Compound; System; Functional; Remark; Result
an isolated pair of neutral Cr and Pb atoms; lowest electronic state found, relative to the separate atoms; scalar-relativistic PBE0; "not checked against measurements; lacks spin-orbit coupling, which matters here"; "pair interaction energy at an interatomic distance of 1.6 Å 16.44 eV; pair interaction energy at an interatomic distance of 1.8 Å 6.598 eV; pair interaction energy at an interatomic distance of 2 Å 2.217 eV; pair interaction energy at an interatomic distance of 2.2 Å 0.326 eV; pair interaction energy at an interatomic distance of 2.4 Å -0.690 eV"
pair of neutral In and La atoms in vacuum; lowest electronic state found, relative to the separate atoms; scalar-relativistic MP2; not checked against measurements; "pair interaction energy at an interatomic distance of 1 Å 299.3 eV; pair interaction energy at an interatomic distance of 1.1 Å 194.0 eV; pair interaction energy at an interatomic distance of 1.2 Å 129.5 eV; pair interaction energy at an interatomic distance of 1.3 Å 88.61 eV; pair interaction energy at an interatomic distance of 1.4 Å 61.47 eV; pair interaction energy at an interatomic distance of 1.5 Å 42.77 eV"